First-principles data

formula; system; method; remark; result
the reaction CH3* → CH2* + H* on Al-terminated RuAl(100) precovered with 7.4 CH3 per nm²; 1.07 nm² cell; r2SCAN+rVV10//rev-vdW-DF2; the same calculation in rev-vdW-DF2 missed its lab check on clean surfaces' barriers; "reverse barrier height, E_b,rev, from products at infinite separation on the surface 1.32 eV; transition-state destabilisation relative to the clean surface, both energies referenced to the gas (positive = less stable) 0.35 eV"
InGaZnO4 with an amorphous structure; "O atom (bonded to 1 In, 1 Ga and 1 Zn; 3.03 Å from the defect) at interstitial H (charge -1; as H on metal; nearest metals Zn at 1.7 Å, Ga at 1.7 Å, Ga at 3.1 Å, In at 3.4 Å and In at 3.4 Å)"; LAK on r2SCAN geometries; "such values missed their lab check; a learned potential made the glass; usually not the lowest form at this charge; includes a lasting rearrangement of the glass"; ¹⁷O quadrupole coupling constant (C_Q) 5.42 MHz